DFT results

LaRhAsF (space group P4/nmm) / DFT-r2SCAN / calculated energy band gap 0.00 eV
YRuIrGe2 (space group I-4m2) / DFT-HSE06 / calculated energy band gap 0.00 eV
RbMg2Cd2Sb3 (space group P-4m2) / DFT-HSE06 / calculated energy band gap 0.95 eV
Y2BiSe (space group R-3m) / r²SCAN+rVV10 / calculated energy band gap 0.00 eV
Cu3InCr8S16 (space group R3m) / DFT-HSE06 / calculated energy band gap 0.00 eV
Cu2MnCl5 (space group Cm) / DFT-HSE06 / calculated energy band gap 0.00 eV
Cs3CaV2O8 (space group C2/m) / DFT-HSE06 / calculated energy band gap 0.00 eV
Ca3SnI8 (space group R-3m) / DFT-HSE06 / calculated energy band gap 2.69 eV